Computed values

[HSE06] MnNb₂O₆ (space group C2/m): formation energy per atom = -2.61 eV atom⁻¹
[PET-OMat-S (machine-learned potential)] FeCu₂In₄ (space group I4/mmm) (remark: not the ground state): formation energy per atom = 0.14 eV atom⁻¹
[r2SCAN] WMoGe₄ (space group C2/m): formation energy per atom = 0.01 eV atom⁻¹
[vdW-DF-C09] K₃Cd₂Cl₇ (space group I4/mmm): formation energy per atom = -1.92 eV atom⁻¹
[PBEsol] LaYS₂ (space group R3m): formation energy per atom = -2.14 eV atom⁻¹
[r2SCAN] Pb3ZnSTe3 (space group Amm2): formation energy per atom = -0.49 eV atom⁻¹
[r2SCAN] Ba₃SnO₄ (space group I4/mmm): formation energy per atom = -2.18 eV atom⁻¹
[PBEsol] Ti₄Cd₃ (space group P6/mmm): formation energy per atom = 0.09 eV atom⁻¹
[PET-OMAD-S (machine-learned potential)] In3AlP3Bi (space group R3m): formation energy per atom = -0.13 eV atom⁻¹
[SevenNet-0 (machine-learned potential)] Ge7C (space group Cm) (remark: doubtful: it relaxed to a cell whose proportions differ from the given one's by over 8%): formation energy per atom = 0.27 eV atom⁻¹
[PBEsol] YAuZnIn (space group F4̄3m): formation energy per atom = -0.56 eV atom⁻¹
[r2SCAN+SOC] CaMgIn (space group P4/nmm): formation energy per atom = -0.42 eV atom⁻¹